[r2SCAN with HSE06 band edges] tetragonal AgMg₂InS₄ (space group I-42m, no. 121), indium-site vacancy (VIn), optimal growth conditions for forming the defect (remark: further charges may be stable): defect formation energy at the valence band maximum (q = -3) = 8.98 eV
[r2SCAN meta-GGA] orthorhombic tricopper silicide (Cu₃Si) (space group Pmmn, no. 59), (010) facet, terminated by half a plane of Cu, with CuSi beneath: electron work function = 4.6 eV